DFT results

Q: What does ωB97M-V//ωB97X-D3(BJ) give for gaseous YCl3(NMe3) (name: trichloro(trimethylamine)yttrium)?
A: The Y 5s share of the extra electron's orbital in the relaxed anion is 45 %, the Y 4d share of the extra electron's orbital in the relaxed anion is 24 %, the share of the extra electron's orbital in the relaxed anion that lies outside the free atoms' occupied shells is 24 % and the root-mean-square radius of the extra electron's orbital in the relaxed anion is 2.5 Å.